DFT results

formula  symmetry  case  theory  remark  result  measured
Li2VF6  R-3  -  hybrid DFT (HSE06)  -  calculated least direct gap 3.41 eV  -
Sc3Os2Si3  Cmcm  -  DFT (r2SCAN)  -  density 7.37 g/cm³; energy above competing phases 9 meV/atom; cohesive energy 6.17 eV/atom; states at Fermi level 0.35 per eV per atom  -
MgAl₂Te₃Se  Aem2  -  r²SCAN+rVV10  -  density 4.22 g/cm³; energy above competing phases 49 meV/atom; cohesive energy 3.54 eV/atom  -
Cs₂InGaF₆  P1  -  DFT (r2SCAN)  -  formation energy -2.8 eV per atom  -
TiTaC2  I41/amd  -  DFT (r2SCAN)  -  formation energy -0.9 eV per atom  -
ZrTi2N3  Immm  -  DFT (r2SCAN)  -  volume 10 Å³ per atom  -
Sr₁₉SiO₂₀  P2₁  -  hybrid DFT (HSE06)  -  calculated band gap 2.3 eV  -
LiInSeS  C2/m  -  hybrid DFT (HSE06)  -  calculated band gap 2.6 eV  -
Sn₃Ta₅O₁₅  Cm  -  DFT (r2SCAN)  -  net magnetic moment 0.0 μB per atom  -
(111̄)-oriented AlWO₄ surface  C2/m  -  DFT (r2SCAN)  -  surface energy 1.6 J/m²  -
BiTaO₄  P2/c  -  DFT (r2SCAN)  -  bulk modulus 129 GPa  -
(101̄1)-oriented ternary skutterudite Rh₂Ge₃Se₃ surface  R3̄  -  DFT (r2SCAN)  -  surface energy 0.9 J/m²  -
(201)-oriented CaTa₂O₆ surface  Pnma  against: InP  DFT (r2SCAN)  -  semilocal ionisation energy 6.80 eV; semilocal electron affinity 2.71 eV  -
Mg₂Sn₃Se₇S  P2₁3  copper interstitial  r²SCAN+rVV10  may include the filling of a band  binding energy of one added Cu atom 0.15 eV  -
Ca₂PbZrO₆  R3̄  -  hybrid DFT (HSE06)  -  calculated least direct gap 3.64 eV; calculated band gap with spin-orbit coupling 3.54 eV  -
BeSO4  R32  -  r²SCAN+rVV10  -  formation energy -2.0 eV per atom  BeSO4 (α, I-4): formation enthalpy -288.05 kcal/mol, or -2.0818 eV/atom (298 K)